Within PBEsol ΔSCF on r2SCAN+rVV10 geometries, a surface Al atom (bonded to 7 Al, and to O of the adsorbate; 0.2 Å above the adsorbate-free surface's top heavy atom) beside intact adsorbed HCOOH on adsorbate-free Al (111) facet (adsorbed at a surface density of 0.91 × 10¹⁴ per cm²) (remark: its lab check passed, but had no case like this) is found to have an Al 2p3/2 binding energy (referenced to the Fermi level, calibrated to one measured line) of 72.89 eV and an Al 2p3/2 core-level shift with respect to the substrate line of 0.24 eV.